DFT results

| Crystal | System | Theory | Remark | Result |
|---|---|---|---|---|
| amorphous HfO2 with 6.7 OH per nm² | reaction O-H* + Hf(NMe2)4 → O-Hf(NMe2)3* + HNMe2 (Hf(NMe2)4 = tetrakis(dimethylamido)hafnium) at a full inhibitor layer of 1,2,4-triazole (bound by triazole + OH* → C2H2N3* + H2O; 4.2 per nm²), less one molecule per cell,, 1.19 nm² cell | ωB97M-V//r2SCAN+rVV10 | not checked against measurements; one patch of a glass that a learned potential made; the top may be a constrained point on the way into the layer | transition-state energy relative to the separated reactants -0.53 eV; activation energy from the adsorbed state 0.81 eV; increase in TS energy caused by the inhibitor, relative to the uninhibited surface, each at its best site 1.59 eV |
| amorphous SiO2 with 4.1 OH/nm² | tricarbonyl(trimethylenemethane)ruthenium adsorbed on a full inhibitor layer of phenylphosphonic acid (bound by PhPO3H2 + OH* → PC6H6O3* + H2O; 3.4 per nm²), 1.45 nm² cell | transition-state theory on optB88-vdW//r2SCAN+rVV10 | not checked against measurements; one patch of a glass that a learned potential made; the slab has a lower form; with estimated vibrations | Arrhenius E_a for molecular desorption at 250 °C 0.63 eV; log10 of the rate coefficient for molecular desorption in s⁻¹ at 150 °C 10.0; log10 of the rate coefficient for molecular desorption in s⁻¹ at 250 °C 11.5; log10 of the rate coefficient for molecular desorption in s⁻¹ at 350 °C 12.4 |
| W (110), bare | reaction [C8H17O3P]H* + HfCl4 → [C8H17O3P]HfCl3* + HCl at a full inhibitor layer of octylphosphonic acid (bound by OctPO3H2 → PC8H18O3* + ½ H2; 5.4 per nm²), less one molecule per cell,, 1.48 nm² cell, gas at 10 Pa | transition-state theory on rev-vdW-DF2//r2SCAN+rVV10 | not checked against measurements; from a constrained structure, not a true saddle; the final products' energy is unknown; the reference layer relaxed to a lower form; the top may be a constrained point on the way into the layer; with estimated vibrations | log10(r_net / s⁻¹) per site at 150 °C, competing reactions neglected -36.1; log10(r_net / s⁻¹) per site at 250 °C, competing reactions neglected -29.4; log10(r_net / s⁻¹) per site at 350 °C, competing reactions neglected -24.8 |
| Ru (0001), bare | tris(acetylacetonato)rhodium adsorbed on a full inhibitor layer of (dimethylamino)trimethylsilane (bound by SiMe3(NMe2) → SiC5H14N* + ½ H2; 1.9 per nm²), less one molecule per cell,, 1.57 nm² cell | optB88-vdW//r2SCAN+rVV10 | not checked against measurements | adsorption energy for molecular (undissociated) adsorption, negative if favourable -1.63 eV |